Computed values

r2SCAN+rVV10 run on Ir(111)-(2×2)-O (θ = 1/4, fcc sites), surface Ir atom (bonded to 9 Ir, and to C of the adsorbate; 1.2 Å below the adsorbate-free surface's top heavy atom; one of 2 alike) beside reacted Mo(CO)6 (split into C5MoO5 (on Ir and O) and CO (on Ir)), adsorption density 0.98 nm⁻² (remark: other products may be lower) finished: shortest bond length Ir-Ir = 2.67 Å, longest bond length Ir-Ir = 2.75 Å, bond length Ir-C (to the adsorbate) = 2.00 Å